First-principles data

V_O near the a-Al2O3/a-SiO2 interface, 2.6 angstroms inside the Al2O3 (amorphous) from interface 1 by HISS (remark: one site in one model; a metastable level in HSE06; includes a wider rearrangement of the stack; a lower structure may be missing; the same calculation in HSE06 missed its lab check) => defect level (+2/+1) above EV of a-Al2O3 4.94 eV